Simulation summary

Hf2Zn2In (P4/mbm) by DFT (r2SCAN) → C_abs/V of a small sphere in water (400–700 nm) 13 μm²/μm³, C_abs/V of a small sphere in water (700–1350 nm) 4.0 μm²/μm³